Calculated properties

1. MnIrS3 (space group R-3, #148): r2SCAN meta-GGA mean on site force constant (Mn) 104 N/m, mean on site force constant (Ir) 272 N/m, mean on site force constant (S) 164 N/m